Crystal  Symmetry  Functional  Result
Ag(C$_{2}$H$_{6}$N$_{2}$S)(CN)  P$\bar{1}$, #2  r2SCAN+rVV10  elastic constant (C24) -4.8 GPa; elastic constant (C25) 2.3 GPa; elastic constant (C26) 8.2 GPa; elastic constant (C34) -8.4 GPa; elastic constant (C35) 8.4 GPa; elastic constant (C36) 8.4 GPa
MnCdS$_{2}$  P3m1, #156  r2SCAN shifted to the HSE06 gap  refractive index at 589 nm (across c) 2.39; refractive index at 589 nm (along c) 2.43
Co$_{2}$TiHf$_{2}$Si$_{3}$  Cmcm, #63  DFT (r2SCAN)  electrons per atom (filled shells, Hf 5d) 3.2; band centre from the Fermi level (filled shells, Hf 5d) -2.68 eV; electrons per atom (filled shells, Ti 3d) 2.9; band centre from the Fermi level (filled shells, Ti 3d) -1.45 eV; electrons per atom (filled shells, Co 3d) 8.0; band centre from the Fermi level (filled shells, Co 3d) -2.15 eV
Au$_{4}$Ba$_{2}$GeSi$_{3}$  P$\bar{4}$m2, #115  DFT (r2SCAN)  colour CIELAB (L*) 77; colour CIELAB (a*) 1; colour CIELAB (b*) 6; colour CIELAB (C*) 6
MnAgS$_{2}$  P6$_{3}$/mmc, #194  DFT (r2SCAN)  unscreened plasma energy of free electrons 2.05 eV; least unscreened plasma energy over polarisations 0.10 eV; lowest plasmon 5.93 eV; sunlight absorbed by an opaque piece 65 %; daylight through a 10 nm film 47 %; width of hyperbolic range 0.46 eV
TaZrC$_{2}$  R$\bar{3}$m, #166  DFT (r2SCAN)  resistivity times mean free path along worst axis 11.1 ×10⁻¹⁶ Ω m²
IrMo$_{2}$B$_{2}$  P4/mbm, #127  DFT (r2SCAN)  absorption of a small sphere in water (400 to 700 nm) 7.8 μm²/μm³; absorption of a small sphere in water (700 to 1350 nm) 3.5 μm²/μm³
PdBr$_{2}$ (palladium bromide)  C2/c, #15  r2SCAN+rVV10  elastic constant (C46) -0.1 GPa